Computed values

| Formula | Space group | Case | Functional | Result | measured |
|---|---|---|---|---|---|
| Al3N2As | P3m1 | - | PET-MAD-S 1.6 (machine-learned potential) | heat of formation -0.90 eV per atom | - |
| Ba2RuTaO6 | Fm-3m | - | PBEsol | bulk modulus 188 GPa | - |
| ZB GaAs | - | (001) in-plane biaxial strain of -1.5% | PBEsol | ρ_calc 5.379 g/cm³; ⟨dNN⟩ 2.439 Å; minimum first-shell distance around Ga 2.439 Å; maximum first-shell Ga–neighbour separation r_max 2.439 Å; strain component in the direction normal to (001) 1.313 % | unstrained GaAs (cubic, F-43m): density = 5.32 g/cm³ (298 K) |
| GaB3P4 | P-43m | - | PBE+D3(BJ) | average electron effective mass 0.24 m_0 | - |